Computed values

formula, space group, case, functional, remark, result
KPrP4O12, P21, -, r2SCAN, -, elastic constant (C44) 28.5 GPa; elastic constant (C55) 50.6 GPa; elastic constant (C66) 40.3 GPa; elastic constant (C15) -6.9 GPa; elastic constant (C25) -10.1 GPa; elastic constant (C35) -0.4 GPa
monoclinic Ag5 F8, C2/m, -, r2SCAN, "has imaginary modes; may be too low, without LO-TO splitting", highest phonon frequency 503 cm-1
tetragonal Eu1 Si2, I4_1/amd, -, PBEsol, -, current weighted mean free path at 300 K 8.1 nm; size of the currents spin polarisation 0.0 %
rhombohedral Ag6 F8 Sr1, R-3, -, r2SCAN, -, strongest infrared line 211 cm-1; strongest infrared line's intensity 716 km/mol; total infrared intensity 2573 km/mol; highest polar longitudinal frequency 364 cm-1
monoclinic K1 O2 Sb1, C2/c, mobile electrons, HSE06 + spin-orbit coupling, -, Seebeck coefficient at 300 K (doping 1e+18 per cm³) -437 μV/K; Seebeck coefficient at 300 K (doping 1e+19 per cm³) -243 μV/K; Seebeck coefficient at 300 K (doping 1e+20 per cm³) -85 μV/K
monoclinic As4 Hf3 Pd4, Pm, -, r²SCAN + spin-orbit coupling, "The undoped crystal's own electrons and holes change the coefficient by 10 μV/K or more up to 10²⁰ per cm³ at 300 K, up to 10²⁰ at 600 K and up to 10²¹ at 900 K, and the second set's often at heavier doping and lower temperature too. Those values, of which some even have their sign reversed, hang on the overlap, and on giving electrons and holes the same relaxation time. r2SCAN can close a real gap. HSE06 gives these bands no gap", "undoped Seebeck coefficient (third, 300 K) -19 μV/K; undoped Seebeck coefficient (third, 600 K) 0 μV/K; undoped Seebeck coefficient (third, 900 K) 6 μV/K"
triclinic Ag3 F14 Hf2, P-1, -, r2SCAN, -, highest phonon frequency 632 cm-1; highest longitudinal phonon frequency at gamma 629 cm-1; mean phonon frequency 249 cm-1; Debye temperature of the mean phonon frequency 477 K; widest phonon gap 9 cm-1; zero point energy 46.3 meV/atom
orthorhombic Cu2 O5 Tm2, Pna2_1, -, r2SCAN, -, rms displacement along one axis at 298 K (Tm) 0.068 Å; rms displacement along one axis at 298 K (Cu) 0.079 Å; rms displacement along one axis at 298 K (O) 0.078 Å
monoclinic Ag2 Hg1 S3 Sn1 Te1, Cm, -, r²SCAN + spin-orbit coupling, "The undoped crystal's own electrons and holes change the coefficient by 10 μV/K or more up to 10¹⁹ per cm³ at 300 K, up to 10²⁰ at 600 K and up to 10²⁰ at 900 K, and the second set's often at heavier doping and lower temperature too. Those values, of which some even have their sign reversed, hang on the gap, and on giving electrons and holes the same relaxation time. r2SCAN usually makes a gap too narrow. HSE06 gives these bands a gap of 0.66 eV", undoped Seebeck coefficient with scattering by density of states (300 K) -192 μV/K; undoped Seebeck coefficient with scattering by density of states (600 K) -95 μV/K; undoped Seebeck coefficient with scattering by density of states (900 K) -71 μV/K
BaHgO2, R-3m, at 600 K, r2SCAN, -, frequency below which heat is carried in 100 nm grains (50%) 37 cm-1; frequency below which heat is carried in 100 nm grains (90%) 112 cm-1
monoclinic O6 Sc1 Sr2 Ta1, C2/m, -, r2SCAN, -, energy of formation -3.50 eV/atom
AlB2-type ZrB2, P6/mmm, -, r2SCAN, -, resistivity rise at 300 K 0.52 % per K; resistivity at 77 K 0.25 μΩ cm; resistivity of 8nm wire along best of three axes at 300 K 29 μΩ cm; current weighted mean free path at 300 K 47 nm; Drude lifetime at 300 K 46 fs; electronic thermal conductivity by Wiedemann Franz at 300 K 140 W/(m K)